When C12H11NO2S2 (P-1) is calculated with r2SCAN+rVV10, the effective mass m$_{n}$* for electrons 11° away from the a axis is 1.6 m0, the electron mass 9° off the [011] direction is 6.8 m0 and the m$_{e}$* at 23° from the (010) plane normal is 14 m0.